First-principles data

r²SCAN+rVV10 predicts that ZrOSe (P4/nmm, #129) has a bulk modulus B of 65 GPa.
PBEsol predicts that TlTaO3 (Fd-3m, #227) has a bulk modulus B of 142 GPa.
r2SCAN predicts that Ta3VOs4Ir4Zn4 (P-43m, #215) has a bulk modulus B of 279 GPa.
r2SCAN gives Sc6Cu17Al7 (Fm-3m, #225) a bulk modulus B of 121 GPa.